First-principles data

Crystal, Case, Method, Remark, Result
amorphous In-Ga-Zn oxide (In:Ga:Zn = 2:3:1), "O atom (bonded to 1 In and 2 Ga; to 2 In and 1 Ga without the defect; 3.29 Å from the defect) at an O vacancy holding two H (charge +2; as one H on metal and a hydroxyl; the missing O was bonded to 2 In and 2 Ga; nearest metals Ga at 1.9 Å, Ga at 2.4 Å, In at 2.5 Å, In at 3.0 Å and In at 3.4 Å)", HSE06 on r²SCAN geometries, such values missed their lab check; a learned potential made the glass, C_Q (e²qQ/h) of ¹⁷O 4.87 MHz
amorphous In-Ga oxide (In:Ga = 2:1), "O atom (bonded to 3 In and 1 Ga; 3.17 Å from the defect) at an O vacancy (charge 0; the missing O was bonded to 2 In and 1 Ga; nearest metals Ga at 1.5 Å, In at 1.9 Å, In at 2.4 Å, In at 3.2 Å and Ga at 3.3 Å)", LAK on r²SCAN geometries, such values missed their lab check; a learned potential made the glass, C_Q (e²qQ/h) of ¹⁷O 1.73 MHz
amorphous GaZnO_x (Ga/Zn = 1/2), "O atom (of a hydroxyl; neighbours Ga at 1.87 Å (which has 4 O), Zn at 2.08 Å (4 O), Zn at 2.20 Å (4 O); H at 0.974 Å; 0.97 Å from the defect) at interstitial H (charge +1; as a hydroxyl; nearest metals Zn at 2.5 Å, Ga at 2.5 Å, Zn at 2.6 Å, Zn at 2.9 Å and Zn at 3.1 Å)", r2SCAN, such values missed their lab check; a learned potential made the glass, C_Q (e²qQ/h) of ¹⁷O -6.42 MHz; asymmetry ηQ of the quadrupole coupling tensor 0.33
amorphous In-Ga-Zn-O (In:Ga:Zn = 4:1:1), "O atom (bonded to 2 In and 1 Ga; 3.85 Å from the defect) at an O vacancy (charge +2; the missing O was bonded to 4 In; nearest metals In at 2.0 Å, In at 2.6 Å, In at 2.6 Å, In at 2.7 Å and In at 3.6 Å)", HSE06 on r²SCAN geometries, such values missed their lab check; a learned potential made the glass; includes a lasting rearrangement of the glass, C_Q (e²qQ/h) of ¹⁷O 6.24 MHz